DFT-r2SCAN gives a pair made of a Hf vacancy and a Nb atom occupying a Hf lattice site in baddeleyite-type HfO$_{2}$ (remark: the host may rearrange around Nb_Hf–v_Hf(0); Nb_Hf–v_Hf can rearrange into a lower defect) a metastable transition level above valence band (0/-1) of 1.17 eV.